First-principles data

| crystal | symmetry | functional | small-sphere absorption in water over the 400–700 nm range [μm²/μm³] | small-sphere absorption in water over the 700–1350 nm range [μm²/μm³] |
|---|---|---|---|---|
| Cu₆Ga₆Sn | Immm, No. 71 | r²SCAN | 8.2 | 2.0 |